Computed values

[DFT (r2SCAN)] low-density non-crystalline InGaZnO4 (mass density 4.75 g/cm³), Zn atom (bonded to 4 O; to 5 O without the defect; 2.49 Å from the defect) at an O vacancy (charge 0; the missing O was bonded to 2 In, 1 Ga and 1 Zn; nearest metals Ga at 2.0 Å, Zn at 2.5 Å, In at 2.6 Å, In at 2.9 Å and Zn at 3.3 Å) (remark: such values missed their lab check; a learned potential made the glass; the sign means little, as η is near 1): ⁶⁷Zn C_Q = 39.3 MHz, quadrupolar asymmetry parameter ηQ = 0.97